crystal & space group & theory & remark & E_surf [J m⁻²] \\
\hline
AgCdInS3(100) surface & Cm, No. 8 & r2SCAN meta-GGA & may be polar & 0.5 \\
Cs2Ga6Ge3Te14(11-21) surface & P-3m1, No. 164 & r2SCAN+rVV10 & - & 0.4 \\